At the r²SCAN level, dilute C-site O (O_C) in Nb2AlC MAX phase (remark: with a chemical potential of -1.0 eV for the replaced atom) shows a heat of solution with respect to the pure elemental solute of -2.40 eV.
According to r2SCAN+rVV10, a dilute Si solute in B1 PrAs (remark: it replaces As; with a chemical potential of -3.55 eV for the replaced atom) has a heat of solution with respect to the pure elemental solute of -0.85 eV.
At the r²SCAN level, a dilute Bi solute in NbNiP [Pnma, no. 62] (remark: it replaces P; with a chemical potential of -1.51 eV for the replaced atom) shows a heat of solution with respect to the pure elemental solute of 2.96 eV.
According to r²SCAN, a dilute Ti solute in D03 Cu3Al (remark: it replaces Cu; with a chemical potential of -0.06 eV for the replaced atom) has a heat of solution with respect to the pure elemental solute of -0.01 eV.
According to r2SCAN+rVV10, a dilute Cu solute in romarchite (SnO) (remark: it replaces Sn; with a chemical potential of 0.0 eV for the replaced atom) has a heat of solution with respect to the pure elemental solute of 1.79 eV.
At the r²SCAN level, a dilute In solute in Zr3Ge [P42/n, no. 86] (remark: it replaces Ge; with a chemical potential of -2.42 eV for the replaced atom) shows a heat of solution with respect to the pure elemental solute of -0.43 eV.
According to r²SCAN, a dilute Nb solute in Zr3V3C [Fd-3m] (remark: it replaces V; with a chemical potential of 0.0 eV for the replaced atom) has a heat of solution with respect to the pure elemental solute of -0.03 eV.
At the r2SCAN+rVV10 level, a dilute Ga solute in Bi-II (remark: it replaces Bi) shows a heat of solution with respect to the pure elemental solute of 0.46 eV and a volume change of -8.6 Å³ per solute atom.
At the r²SCAN level, a dilute S solute in face-centered cubic Pt (remark: it replaces Pt) shows a heat of solution with respect to the pure elemental solute of 1.70 eV, a dissolution enthalpy under solute-saturated conditions of 2.79 eV, a volume change of 0.0 Å³ per solute atom and a strongest solute–vacancy binding energy among neighboring sites of 1.31 eV.
At the r²SCAN level, a dilute V solute in ε-FeSi [P213] (remark: it replaces Fe; with a chemical potential of -0.26 eV for the replaced atom) shows a heat of solution with respect to the pure elemental solute of -0.24 eV.
According to r²SCAN, a dilute O solute on N's site in ZrTi3N4 [Pm-3m] (remark: with a chemical potential of -2.92 eV for the replaced atom) has a heat of solution with respect to the pure elemental solute of -4.83 eV.
At the r²SCAN level, dilute C-site O (O_C) in VCr2C [Cmcm, no. 63] (remark: with a chemical potential of -0.01 eV for the replaced atom) shows a heat of solution with respect to the pure elemental solute of -0.21 eV.